Calculated properties

formula & symmetry & functional & Y-site bond length averaged over the 6 nearest neighbours [Å] \\
\hline
Sr2YInTe4 & P2/m & r²SCAN & 3.153 \\
Mg2Y2MnS6 & C2/m & r²SCAN & 2.720 \\
monoclinic Y$_{2}$SnGeO$_{7}$ & Cm, no. 8 & HSE06 & 2.281 \\
monoclinic YSbSe$_{3}$ & Cc, no. 9 & PBEsol & 2.906 \\